Calculated properties

Crystal	Symmetry	System	Functional	Remark	Result
wz-GaN with a cation-site B concentration of 8.33%	-	(0001) film, εxx = εyy = +2%, single SQS cell (Ga₄₄B₄N₄₈)	DFT (LDA)	not checked against measurements	longitudinal sound speed along c at open circuit 8.11 km/s
CH₃C* → CH₃* + C* on Al-terminated θ-CuAl₂(001)	-	-	harmonic transition-state theory on rev-vdW-DF2	this method missed its lab check on barriers	log10 of the forward rate constant in s⁻¹ (200 °C) -7.1; log10 of the forward rate constant in s⁻¹ (300 °C) -3.5; log10 of the forward rate constant in s⁻¹ (400 °C) -0.9; log10 of the backward rate constant in s⁻¹ (300 °C, per site at unit coverages) 0.4
H at the coincidence interface between Rh(111) and bilayer graphene	-	1 solute per 0.81 nm², 13:16 surface-cell coincidence, twist 13.9°, graphene strain -1.6% and -1.6%	r2SCAN+rVV10	the same calculation in r2SCAN missed its lab check; an idealized interface, with no sites tried inside the graphene; the host has moments that may be an artifact	Rice-Wang change in the work of separation per solute atom (negative if embrittling) (solute on the graphene fracture surface) 1.93 eV; change in the work of separation per area (solute on the graphene fracture surface) 0.38 J/m²
HCl adsorbed on Si(100)-(2×1), with one OH and one H on each dimer, and every OH on the same side of the row	-	coverage 0.85 per nm², intact	r2SCAN+rVV10	-	deformation energy of the surface 0.10 eV; deformation energy of the adsorbate 0.08 eV; interaction energy of the deformed adsorbate and surface -0.71 eV; nonlocal dispersion term of the adsorption energy -0.13 eV; zero-point energy change on adsorption 0.05 eV; highest harmonic wavenumber of the adsorbate 1948 cm-1
splitting of adsorbed SiI₃N(CH₃)₂ into adsorbed SiI₂N(CH₃)₂ and one iodine adatom on the silicon-terminated (101̄1) plane of hexagonal MoSi₂	-	-	optB88-vdW//rev-vdW-DF2	the same calculation in rev-vdW-DF2 missed its lab check; the surface itself rearranges	activation barrier from the adsorbed reactant 0.26 eV; energy of the transition state relative to the gas-phase reactant -0.74 eV
amorphous HfO₂ with 6.7×10¹⁴ OH/cm²	-	tetrakis(dimethylamido)hafnium adsorbed on a full inhibitor layer of methanethiol (bound by MeSH + OH* → CH3S* + H2O; 3.3 per nm²), in-plane cell area 1.19 nm²	r2SCAN+rVV10	not checked against measurements; one patch of a glass that a learned potential made	molecular adsorption energy (negative if bound) -1.10 eV
single Cu adatom on W(110) with Si in a quarter of its top layer	-	-	transition-state theory on RPBE with r2SCAN+rVV10's prefactor	not checked against measurements; the added element's arrangement is assumed; the prefactor is assumed, and may be tenfold off	rate per path of exchange with a surface atom (25 °C) 13000 s⁻¹; rate per path of exchange with a surface atom (100 °C) 580000 s⁻¹; rate per path of exchange with a surface atom (250 °C) 4.4e+07 s⁻¹; rate per path of exchange with a surface atom (400 °C) 4.9e+08 s⁻¹
amorphous InGaZnO4	-	O atom (bonded to 1 In, 2 Ga and 1 Zn at 1.86 to 2.37 Å), defect-free, quenched sample 4	DFT-r2SCAN	such values missed their lab check; a learned potential made the glass; the sign means little, as η is near 1	quadrupole coupling C_Q of ¹⁷O 2.96 MHz; field-gradient asymmetry η 0.97
amorphous GaZnO_x (Ga/Zn = 1/1)	-	Zn atom (neighbours O at 1.84, 1.91 and 2.05 Å; nearest metal Zn at 2.87 Å; 2.02 Å from the defect) at an O vacancy (charge +1; the missing O was bonded to 2 Ga and 2 Zn; nearest metals Ga at 1.7 Å, Zn at 2.0 Å, Ga at 2.5 Å, Zn at 2.7 Å and Zn at 2.9 Å)	HSE06 on r2SCAN geometries	not checked against measurements; a learned potential made the glass; the isotropic part lacks core polarization; this form is never the stable one in HSE06	isotropic ⁶⁷Zn hyperfine coupling 63.7 MHz; principal ⁶⁷Zn hyperfine value (smallest in size) 56.1 MHz; principal ⁶⁷Zn hyperfine value (middle in size) 57.9 MHz; principal ⁶⁷Zn hyperfine value (largest in size) 77.0 MHz
clean Si(001)-2×1 terminated by a monolayer of Ge	-	reaction BH3(g) → BH2* + H* (dissociative adsorption) at the two atoms of one dimer (bare Ge and bare Ge), in-plane supercell area 2.36 nm²	r2SCAN+rVV10	-	zero-point correction to the activation barrier (from the adsorbed state) -0.05 eV; zero-point correction to the transition-state energy (relative to the separated reactants) 0.04 eV; zero-point correction to the adsorption energy before reaction 0.09 eV; zero-point correction to the reaction energy (from the separated reactants to the product) 0.06 eV
amorphous SiO2 with 4.1 OH per nm²	-	reaction O-H* + BCl3 → O-BCl2* + HCl, 1.45 nm² cell	r2SCAN+rVV10	this method missed its lab check on barriers; one patch of a glass that a learned potential made; the slab has a lower form	activation barrier (from the adsorbed state) 0.30 eV; transition-state energy (relative to the separated reactants) -0.54 eV
Au	Fm3̄m	substrate-free layer, 1.75 nm thick, parallel to the (110) plane, 12-layer slab at 300 K, current in the [001] direction	DFT-r2SCAN	not checked against measurements	ballistic conductance per width (Fermi level shifted by -0.2 eV) 16.3 G₀/nm; ballistic conductance per width (Fermi level shifted by -0.1 eV) 16.5 G₀/nm; ballistic conductance per width (Fermi level shifted by +0.1 eV) 16.8 G₀/nm; ballistic conductance per width (Fermi level shifted by +0.2 eV) 17.0 G₀/nm
Pca21-phase Hf₀.₅Zr₀.₅O₂ doped with 12.5% La and 6.25% Ce (cation-site basis) and containing 3.12% compensating O vacancies (O-site basis)	-	zero pressure, one Hf₁₃Zr₁₃La₄Ce₂O₆₂ SQS	DFT-HSE06	the polar phase is strongly distorted	mean static permittivity (at fixed strain) 27.2; static permittivity along the long axis a (at fixed strain) 23.3; static permittivity along b (at fixed strain) 27.4; static permittivity along the polar axis c (at fixed strain) 30.8
dissociation of adsorbed MoO(OH)Br₂ into adsorbed MoO₂Br₂ and H on Mo(110)	-	-	harmonic transition-state theory on rev-vdW-DF2	this method missed its lab check on barriers	log10 of the forward rate constant in s⁻¹ (200 °C) 9.5; log10 of the forward rate constant in s⁻¹ (300 °C) 10.2; log10 of the forward rate constant in s⁻¹ (400 °C) 10.6; log10 of the backward rate constant in s⁻¹ (300 °C, per site at unit coverages) 0.1
gas-phase dissociative ionization e⁻ + Zn(Me-amd)2 → Zn(Me-amd) + Me-amd⁺ (rearranged) + 2 e⁻	-	Me-amd: N,N'-dimethylacetamidinato	ωB97M-V//ωB97X-D3(BJ)	not checked against measurements	thermochemical threshold energy at 0 K 11.89 eV
pair of neutral K and Sc atoms in vacuum	-	lowest electronic state found, relative to the separated-atom limit	scalar-relativistic ωB97M-V	not checked against measurements	interaction energy (1.8 Å apart) 5.671 eV; interaction energy (2 Å apart) 2.977 eV; interaction energy (2.2 Å apart) 1.664 eV; interaction energy (2.4 Å apart) 0.976 eV; interaction energy (2.6 Å apart) 0.577 eV; interaction energy (2.8 Å apart) 0.342 eV